First-principles data

bare a-InGaZnO₄ surface, surface Zn atom (bonded to 2 O, and to C of the adsorbate; 2.9 Å below the adsorbate-free surface's top heavy atom) beside intact adsorbed hexafluorobutadiene, adsorbed at an areal density of 0.86/nm² / HSE06 ΔSCF on r²SCAN+rVV10 geometries (remark: its lab check passed, but had no case like this; one small patch, and a learned potential made the glass; its calibration, in a metal, may not carry over; a bond of the surface opens) / BE(Zn 2p3/2) relative to E_vac of the surface prior to adsorption (single-line experimental calibration) 1027.75 eV